Calculated properties

Li<sub>2</sub>GeSe<sub>3</sub> [Cmc2<sub>1</sub>, No. 36] (element: Se) was studied in r²SCAN, where its mean screening shift of the Se 3d5/2 core level equals 0.93 eV.